MgSiO3 post-perovskite (Cmcm): calculated and measured properties

Bulk modulus: calculated: SevenNet-0 (machine-learned potential) 121 GPa; rigid-ion Morse (force field) 215.9 GPa; r2SCAN 225 GPa; PBEsol 213.4 GPa; PET-OMAD-S (machine-learned potential) 210.5 GPa | lab: 248 GPa (post-perovskite, zero-pressure value from equation-of-state fit to high-pressure data, laser-heated diamond anvil cell)